{"formula": "Sn₂Si₅C₆Ge", "sg": "R3m", "xc": "HSE06 hybrid DFT", "density of states within about 0.4 eV of the Fermi level [states/eV per atom]": 0.082}
{"formula": "TlIn₄I₅", "sg": "R3̄m", "case": "neutral antisite indium on the iodine sublattice (site 1 of 3), 30-atom supercell, elemental reference states", "xc": "vdW-DF2", "remark": "doubtful: it includes the strain energy of another functional's geometry", "formation energy [eV]": 3.33}
{"formula": "Ag2HgSnSe2Te2", "sg": "C2", "case": "Au substituting for Ag, 1 in 8", "xc": "DFT-LDA", "remark": "doubtful: it includes the strain energy of another functional's geometry", "substitution energy [eV]": 0.49}
{"formula": "NbWS₂Se₂", "sg": "P3m1", "case": "neutral native tungsten interstitial, 48-atom supercell, elemental reference states", "xc": "MS1", "remark": "doubtful: it includes the strain energy of another functional's geometry", "formation energy [eV]": 5.76}
{"formula": "hexagonal Ga₂S₃", "sg": "P6₁", "case": "iodine atom occupying a sulfur lattice site (site 3 of 3), 1 of 18 replaced", "xc": "mBEEF", "remark": "doubtful: it includes the strain energy of another functional's geometry", "substitution energy [eV]": 1.95}
{"formula": "In₂SiS", "sg": "P4̄m2", "xc": "HSE06 hybrid DFT", "elastic constant C44 [GPa]": 35.10, "Poisson's ratio (Hill average)": 0.285, "longitudinal speed of sound in a polycrystal [km/s]": 4.536, "transverse speed of sound in a polycrystal [km/s]": 2.487, "elastic Debye temperature [K]": 274.5}
{"formula": "Mg₂Hg₃SSe₄", "sg": "Cm", "xc": "HSE06 hybrid DFT", "calculated band gap [eV]": 0.77}
{"formula": "In₂TeS₄", "sg": "I4/m", "case": "(100) surface, 14.5 Å thin film", "xc": "HISS+SOC", "calculated band gap [eV]": 2.74}
{"formula": "Cu₂ZnSnSeTe₃", "sg": "Cm", "case": "(010) surface, 8.5 Å thin film", "xc": "GAM", "calculated smallest direct gap [eV]": 1.144}
{"formula": "W₃Mo₂Ni", "sg": "Amm2", "case": "(010) surface, 8.1 Å thin film", "xc": "DFT (PBEsol)", "work function [eV]": 4.26}
{"formula": "InGeO₃", "sg": "P3̄1m", "case": "(101̄0) surface, 4.6 Å thin film", "xc": "HSE06 hybrid DFT", "calculated smallest direct gap [eV]": 2.314}
{"formula": "Rh5Al", "sg": "P4/mmm", "case": "(101) surface, 10.6 Å film", "xc": "HSE06 hybrid DFT", "calculated band gap [eV]": 0.00}
{"formula": "Zr₄Co₅RhNi₆", "sg": "Fmmm", "xc": "DFT (PBEsol)", "density [g/cm³]": 9.072, "mean distance to the nearest neighbour [Å]": 2.594, "lattice constant a [Å]": 7.402, "lattice constant b [Å]": 7.497, "lattice constant c [Å]": 14.71, "mean distance from Rh to its 12 nearest neighbours [Å]": 2.644}
{"formula": "stannite Cu₂HgSiTe₄", "sg": "I4̄2m", "case": "(100) surface, 12.2 Å thin film", "xc": "HSE06 hybrid DFT", "electron affinity [eV]": 4.63}
{"formula": "Hf2ZrVS8", "sg": "P2/m", "case": "N substituting for S (next to 2 Hf and 1 V), 1 in 16", "xc": "r2SCAN+D3(BJ)", "density of states within about 0.4 eV of the Fermi level [states/eV per atom]": 0.112, "spin polarisation near the Fermi level [%]": 63.10, "net spin moment of the cell [μB]": 1, "largest spin moment on one atom [μB]": 1.072}
{"formula": "La₂O₃", "sg": "C2/m", "case": "nitrogen atom occupying an oxygen lattice site (6-fold site), -1% biaxial strain in the (112̄0) plane, 1/18 doping", "xc": "rSCAN", "largest spin moment on one atom [μB]": 0.563}
{"formula": "Sr₅MgIn₄", "case": "thin film exposing the (110) face, thickness ~9 Å, Al replacing the outermost In atoms", "xc": "r2SCAN meta-GGA", "density of states within about 0.2 eV of the Fermi level [states/eV per atom]": 0.719}
{"formula": "MnIrCoGe", "sg": "F4̄3m", "case": "silver atom occupying an iridium lattice site, 1 of 8 replaced", "xc": "r2SCAN meta-GGA", "density of states within about 0.4 eV of the Fermi level [states/eV per atom]": 0.256, "spin polarisation near the Fermi level [%]": 75.51, "net spin moment of the cell [μB]": 42.05, "largest spin moment on one atom [μB]": 3.663}
{"formula": "CaAg2Zn2", "sg": "I4/mmm", "xc": "r2SCAN+D3(BJ)-ATM", "density of states within about 0.4 eV of the Fermi level [states/eV per atom]": 0.409}
{"formula": "Y₂ZrZn₃", "sg": "P3̄m1", "xc": "HSE06 hybrid DFT", "density of states within about 0.2 eV of the Fermi level [states/eV per atom]": 0.619}
{"formula": "ScRh₄Ga₃", "sg": "R3̄m", "xc": "DFT (PBEsol)", "elastic constant C33 [GPa]": 336.1, "elastic constant C44 [GPa]": 73.47, "Poisson's ratio (Hill average)": 0.321, "longitudinal speed of sound in a polycrystal [km/s]": 5.555, "transverse speed of sound in a polycrystal [km/s]": 2.853, "elastic Debye temperature [K]": 395.0}
{"formula": "alpha-MoB2", "sg": "P6/mmm", "case": "K substituting for Mo, 1 in 8", "xc": "HSE03", "density of states within about 0.4 eV of the Fermi level [states/eV per atom]": 0.355}
{"formula": "Al₂SSe₂", "sg": "Imm2", "xc": "SCAN", "electron effective mass [m_e]": 0.38}
{"formula": "Mg₃PdAu", "sg": "Cmcm", "case": "(110) surface, 9.0 Å thin film", "xc": "DFT-LDA", "work function [eV]": 4.05}
{"formula": "Hf₄CN", "sg": "I4₁md", "case": "(110) surface, 8.0 Å thin film", "xc": "r2SCAN meta-GGA", "work function [eV]": 3.46}
{"formula": "K₂NbCl₆", "sg": "P3̄m1", "case": "(101̄0) surface, 11.9 Å thin film", "xc": "HISS+SOC", "work function [eV]": 4.31}
{"formula": "Hg2ZnTe3", "sg": "Cc", "xc": "DFT (PBEsol)", "formation energy [eV/atom]": -0.23}
{"formula": "triclinic BiTaO₄", "case": "carbon atom occupying an oxygen lattice site (site 2 of 8), x_C = 6.25%", "xc": "r2SCAN+rVV10", "net spin moment of the cell [μB]": 2, "largest spin moment on one atom [μB]": 1.147}
{"formula": "Sc₄HfNi₅", "sg": "P4/mmm", "case": "(101) surface, 9.2 Å thin film", "xc": "SOGGA", "density of states within about 0.2 eV of the Fermi level [states/eV per atom]": 0.743}
{"formula": "Pd6BC", "sg": "P312", "xc": "LAK", "density of states within about 0.4 eV of the Fermi level [states/eV per atom]": 0.382}
{"formula": "Hf₅ZrC₄N₂", "sg": "P3m1", "case": "neutral carbon vacancy (site 3 of 4), 48-atom supercell, elemental reference states", "xc": "PET-MAD-S 1.6 (machine-learned potential)", "formation energy [eV]": 1.88}
{"formula": "Ti₄CoPd", "sg": "P4/mmm", "xc": "DFT (PBEsol)", "elastic constant C13 [GPa]": 138.8, "elastic constant C33 [GPa]": 181.4, "elastic constant C44 [GPa]": 84.82, "largest spin moment on one atom [μB]": 0.512, "Poisson's ratio (Hill average)": 0.331, "longitudinal speed of sound in a polycrystal [km/s]": 5.933}